We ran HSE06 on Li_Mg-Ga_Mg in MgO (magnesium oxide) (charge -1, spin 1/2, about C2v symmetry, nucleus: Mg with 6 O at 2.07 to 2.14 Å, 4.09 Å from the atom with the most spin, mean of 2 alike) (remark: this charge is never the stable one; the isotropic part lacks core polarization) and found that its smallest-magnitude principal value of the ²⁵Mg hyperfine tensor is -6.19 MHz, its ²⁵Mg A-tensor eigenvalue ranked second by absolute value is -6.19 MHz and its largest-magnitude principal value of the ²⁵Mg hyperfine tensor is -7.07 MHz.
When a Cr_Cd center in CdTe (cadmium telluride) (net spin 4 μB at charge 0 and 5 μB at charge -1) is calculated with r²SCAN (remark: the carrier changes its orbital on the way; such barriers missed their lab check, and real ones can be far lower), the classical barrier to electron trapping by the defect in charge state 0, from configuration-coordinate curves is 0.00 eV, the Marcus barrier height for electron trapping at the defect with charge 0 is 0.00 eV and the Marcus activation energy for hole capture by the defect in charge state -1 is 1.43 eV.
When gaseous AlH2(iBu) (name: dihydrido(isobutyl)aluminium) is calculated with binary-encounter-Bethe (BEB) theory on G0W0 levels//ωB97X-D3(BJ) (remark: not checked against measurements), the total EI cross section (10 eV) is 0.00196 Å², the total EI cross section (12 eV) is 0.469 Å², the total EI cross section (15 eV) is 2.35 Å², the total EI cross section (20 eV) is 6.34 Å², the total EI cross section (30 eV) is 11.7 Å² and the total EI cross section (50 eV) is 15.5 Å².
We ran HSE06 on a vanadium substitutional on Ga in beta-gallium oxide (space group C2/m, no. 12) (charge +1, spin 1/2, on the Ga site with 6 O at a mean 2.00 Å, about Cs symmetry, nucleus: Ga with 6 O at 1.93 to 2.08 Å, 3.07 Å from the atom with the most spin, mean of 2 alike) (remark: the isotropic part lacks core polarization) and found that its gallium-69 hyperfine parameter along the principal axis of weakest coupling is 75.1 MHz, its intermediate-magnitude principal value of the ⁶⁹Ga hyperfine tensor is 75.3 MHz and its principal value of A(⁶⁹Ga) with the greatest magnitude is 81.8 MHz.
We ran r²SCAN+rVV10//rev-vdW-DF2 on the reaction SiH3N(CH3)2* → SiH2N(CH3)2* + H* on Si-terminated CoSi2(111) precovered with 0.7 iPr-dad per nm² (1.49 nm² cell, iPr-dad: 1,4-diisopropyl-1,4-diazabutadiene) (remark: the same calculation in rev-vdW-DF2 missed its lab check on clean surfaces' barriers; any barrier to entering the layer is left out; the saddle is mainly another motion than the bond's breaking) and found that its saddle-point energy with respect to the gaseous reactant is -0.53 eV.
When a C atom (bonded to H and 2 C, and to Ir of the surface) of intact adsorbed (1,3-cyclohexadiene)(methylcyclopentadienyl)iridium on Ir(111)-(2×2)-O (θ = 1/4, fcc sites) (coverage 0.98 per nm²) is calculated with RPBE ΔSCF on r²SCAN+rVV10 geometries (remark: not checked against measurements; partly dissociated, with a bond stretched by over 18%; a bond of the surface opens), the core-level C 1s binding-energy shift (relative to C bonded to H, 2 C and Ir in gaseous Ir(MeCp)(chd), 1.42, 1.43 and 2.27 Å from its heavy neighbours, after adding the adsorbate-free surface's work function) is -1.12 eV.
We ran LDA on r²SCAN+rVV10 geometries on a freestanding Hf₀.₅Zr₀.₅O₂ membrane with (110) faces and 6 cation layers, derived from the tetragonal P42/nmc polymorph (indexed on a 3.6 × 3.6 × 5.2 Å cell, Hf and Zr in alternate planes, with 1 × (O replaced by 2 F) on each face per 26 Å² cell) (remark: not checked against measurements; the bare film is only metastable; it may have no barrier to the lower form; only metastable) and found that its reaction energy ΔEr of the pristine film with HF, releasing H₂O, per O replaced by 2 F (negative if favourable) is -2.909 eV.
When the gas-phase formation of Nb(OH)₂F₃ and HF from Nb(OH)F₄ and H₂O by protonolysis is calculated with transition-state theory with Eckart tunneling on PW6B95-D3(BJ)//ωB97X-D3(BJ) (remark: the same calculation in ωB97M-V missed its lab check on rates), the log10 of the high-pressure-limit rate constant (cm³ molecule⁻¹ s⁻¹) at 100 °C is -15.6, the log10 of the high-pressure-limit rate constant (cm³ molecule⁻¹ s⁻¹) at 200 °C is -15.2, the log10 of the high-pressure-limit rate constant (cm³ molecule⁻¹ s⁻¹) at 300 °C is -14.9 and the log10 of the high-pressure-limit rate constant (cm³ molecule⁻¹ s⁻¹) at 400 °C is -14.7.
When SiH₃CH₃* → SiH₂CH₃* + H* on the Ni-terminated (100) surface of δ-Ni₂Si (b < a < c setting) with 7.6 CH₃/nm² preadsorbed (1.05 nm² cell) is calculated with RPBE//rev-vdW-DF2 (remark: the layer rearranges into a higher form than its reference, and a lower one may exist; the search may have missed a lower arrangement of the layer; getting through the layer probably has a higher barrier; the reactant is unbound in this method, so this means little), the activation energy from the adsorbed reactant is 1.59 eV.
We ran harmonic transition-state theory on optB88-vdW//rev-vdW-DF2 on the reaction Rh(CH3C(O)CHC(CH2)O)(acac)2* → Rh(acac)2* + CH3C(O)CHC(CH2)O* on Rh(100) (acac: acetylacetonate) (remark: the same calculation in rev-vdW-DF2 missed its lab check on barriers; close to its periodic image, so may depend on the cell's size; the barrier may be too low, as DFT didn't follow the whole path) and found that its log10 of the rate constant of the forward reaction in s⁻¹ at 200 °C is 2.3, its log10 of the rate constant of the forward reaction in s⁻¹ at 300 °C is 4.2, its log10 of the rate constant of the forward reaction in s⁻¹ at 400 °C is 5.5 and its base-10 logarithm of the per-site reverse rate constant in s⁻¹ at 300 °C and unit coverages is 3.1.
We ran r²SCAN on wurtzite GaN with 4.17% Cr on the cation sublattice (stress-free, one quasi-random Ga46Cr2N48 cell) (remark: the same calculation in r2SCAN+rVV10 missed its lab check; the gap is narrow, which makes responses unsure) and found that its εxx^∞ (x ⊥ c) is 5.72 and its electronic dielectric constant along [0001] is 5.74.
When the reaction Ti(CH3CH(CH3)O)4(g) + 2 SiH4(g) → TiSi2(s) + 3 CH3C(CH3)O(g) + C2H2(g) + CO(g) + 8 H2(g) is calculated with optB88-vdW//rev-vdW-DF2 (remark: this method missed its lab check, putting depositions too far uphill), the reaction energy (electronic) is 10.00 eV, the ΔG_rxn (200 °C, each gas at 1 bar) is 2.12 eV, the ΔG_rxn (300 °C, each gas at 1 bar) is 0.75 eV and the ΔG_rxn (400 °C, each gas at 1 bar) is -0.63 eV.